P21/c HfO$_2$ with 6.25% of the cations replaced by Si and 6.25% by Ti, fully relaxed, single Hf$_{28}$Si$_2$Ti$_2$O$_{64}$ SQS by r²SCAN+rVV10 (remark: a more distorted form of the stress-free monoclinic phase is lower) -> mean Born effective charge of Si 4.29 e, mean Born effective charge of Hf 5.13 e, mean Born effective charge of Ti 5.22 e, mean Born effective charge of O -2.54 e